Simulation summary

Crystal; Space group; System; Theory; Remark; Result
ZrCrB; P4/nmm; (001) surface, 13.4 Å film; r²SCAN; -; surface energy per unit area 1.79 J/m2
Cu2HgSnS2Te2; Fmm2; Hg-site Ga (GaHg), substitution level 1/4; HSE06; -; substitutional energy -0.28 eV
Sc5PSe4 (100) surface; I4/m; slab thickness = 17.0 Å; HSE06; -; D(E) averaged from about 0.2 eV below to about 0.2 eV above E_F 0.465 states/eV per atom
KSnH (010) surface; P21/m; slab thickness = 9.2 Å; HSE06; -; surface energy per unit area 0.43 J/m2
YIn3; C2/m; neutral In-on-Y antisite (site 2 of 2), 36-atom cell, In-rich; GAM; doubtful: it includes the strain energy of another functional's geometry; defect formation enthalpy ΔH_f 0.53 eV
Rb2NaMnF6; I4/mmm; Ni substituting for Mn, 1 in 4; PBEsol; doubtful: the moment doesn't fit the electron count, so bands are partly filled on this k-mesh; "net spin magnetic moment per cell 13.17 μ_B; largest local spin magnetic moment μ_spin 3.120 μ_B"
V2NiSi2; C2/m; -; r²SCAN; -; D(E) averaged from about 0.2 eV below to about 0.2 eV above E_F 0.444 states/eV per atom
MnPdO4; P21/c; neutral Mn-on-Pd antisite defect (MnPd), 36 atoms per supercell; HSE06; -; "computed maximum bandgap in the neighbourhood of the Fermi energy 1.336 eV; computed electronic gap between occupied and empty levels 1.336 eV; net spin magnetic moment per cell 3 μ_B; largest local spin magnetic moment μ_spin 2.924 μ_B"
Zn2TiO4; Imma; neutral Zn vacancy (4-fold site), 28-atom cell; PBEsol; doubtful: the moment doesn't fit the electron count, so bands are partly filled on this k-mesh; "net spin magnetic moment per cell 1.162 μ_B; largest local spin magnetic moment μ_spin 0.127 μ_B"
Cu2P; Fm-3m; (111) surface, 12.5 Å film; HSE06; -; D(E) averaged from about 0.2 eV below to about 0.2 eV above E_F 0.336 states/eV per atom
BeAg2I4; I-42m; I-site Br (BrI), Br doping level: 5%; HSE06; -; "lattice constant a 6.592 Å; cell length c 11.62 Å; ⟨d_NN⟩ at the dopant site 2.168 Å; change in cell volume per atom -0.766 %"
WMoGe2; P-6m2; -; LDA; doubtful: it includes the strain energy of another functional's geometry; enthalpy of formation 0.02 eV atom⁻¹
Cd2Hg4Se3Te3; Cm; -; r²SCAN; -; "lattice constant a 7.792 Å; unit cell dimension b 13.51 Å; cell length c 7.796 Å"
CoNi5Zn6 (010) surface; Cmmm; slab thickness = 17.4 Å; PBEsol; -; D(E) averaged from about 0.2 eV below to about 0.2 eV above E_F 0.511 states/eV per atom
Ca5Pd4Au; P4/mmm; -; PET-OMAD-S (machine-learned potential); -; V/N 21.2 Å³ per atom
Mo6GaSi; Pm-3; Mo-site Nb (NbMo), substitution level 1/24; mBEEF; doubtful: it includes the strain energy of another functional's geometry; substitutional energy -0.33 eV
Rh6CrReAs8; Cm; -; HSE06; -; "D(E) averaged from about 0.4 eV below to about 0.4 eV above E_F 0.272 states/eV per atom; degree of spin polarisation around E_F -20.22 %; largest local spin magnetic moment μ_spin 2.809 μ_B"
Ti2TaMo6 (100) surface; C2/m; slab thickness = 7.7 Å; vdW-DF2; -; E_vac − E_F 4.20 eV
Cd3Zn5Se4Te4; R3m; Se-site Br (BrSe) (site 2 of 4), Br doping level: 8.33%; vdW-DF3-opt1; -; computed electronic gap between occupied and empty levels 0.000 eV
AgCuAl4 (11-20) surface; P3m1; slab thickness = 7.1 Å; HSE06; doubtful; D(E) averaged from about 0.2 eV below to about 0.2 eV above E_F 0.283 states/eV per atom
SnPtTa4S12; P-1; -; AM05; doubtful: it includes the strain energy of another functional's geometry; E_mix (ref. PtTa2S6 and SnTa2S6, both C2/m) 14.73 meV atom⁻¹
Cd2SeS; P-4m2; -; Stillinger-Weber (force field); -; V/N 26.2 Å³ per atom
TiNbAl4; Pm; -; HSE06; -; computed E_gap 0.00 eV
Pt4NiAg (101) surface; P4/mmm; slab thickness = 8.0 Å; HSE06; doubtful: it includes the strain energy of another functional's geometry; surface energy per unit area 1.60 J/m2